{"compound": "trigonal PdTe2", "space_group": "No. 164", "method": "PBEsol", "lattice constant a [Å]": 4.039, "lattice constant c [Å]": 5.055, "expt.": "a = 4.037, c = 5.132 Å (merenskyite)"}
{"compound": "tetragonal AsTi2", "space_group": "No. 139", "system": "(0 0 1)-oriented surface, 14.1 Å thick", "method": "LDA", "remark": "doubtful: it includes the strain energy of another functional's geometry", "surface energy [J/m2]": 1.7}
{"compound": "monoclinic Mo2V9", "space_group": "No. 12", "method": "LDA", "density of states within about 0.4 eV of the Fermi level [states/eV per atom]": 1.362}
{"compound": "Bi4Si3O12", "space_group": "I-43d", "system": "Ga substituting for Bi, 1 in 8", "method": "r2SCAN", "lattice constant a [Å]": 10.26, "mean distance from the doped site to its 3 nearest neighbours [Å]": 1.818, "change in volume per atom [%]": -1.445}
{"compound": "monoclinic Mo4Ta4W3", "space_group": "No. 12", "system": "neutral tantalum-on-molybdenum antisite (next to 3 Mo, 2 Ta and 3 W), 44-atom supercell", "method": "SG4", "density of states within about 0.4 eV of the Fermi level [states/eV per atom]": 0.572}
{"compound": "tetragonal AuCu3Pd4", "space_group": "No. 123", "system": "nickel at the copper position (site 2 of 3), site fraction 1/12", "method": "PBEsol", "lattice constant a [Å]": 3.846, "lattice constant c [Å]": 7.412, "mean distance from the doped site to its 12 nearest neighbours [Å]": 2.632, "change in volume per atom [%]": -0.187}
{"compound": "monoclinic BGa4NP4", "space_group": "No. 8", "system": "(0 1 0)-oriented surface, 7.2 Å thick", "method": "r2SCAN", "surface energy [J/m2]": 0.7}
{"compound": "orthorhombic Au3Pt", "space_group": "No. 25", "method": "HISS", "density of states within about 0.4 eV of the Fermi level [states/eV per atom]": 0.282}
{"compound": "rhombohedral Cu2Mg2Sn2Sr", "space_group": "No. 166", "system": "(10-11)-oriented surface, 11.5 Å thick", "method": "PBEsol", "work function [eV]": 4.2}
{"compound": "rhombohedral CaPS3", "space_group": "No. 148", "system": "2D sheet, 2L", "method": "r²SCAN+D3(BJ)", "cleavage energy [J/m2]": 0.3}
{"compound": "AlC2Zr3 MAX phase", "space_group": "No. 194", "system": "selenium at the carbon position, site fraction 1/12", "method": "r2SCAN", "density of states within about 0.4 eV of the Fermi level [states/eV per atom]": 0.290}
{"compound": "tetragonal ordered CsRbTe0.75Se0.25", "space_group": "No. 107", "method": "SevenNet-0 (machine-learned potential)", "bulk modulus [GPa]": 11}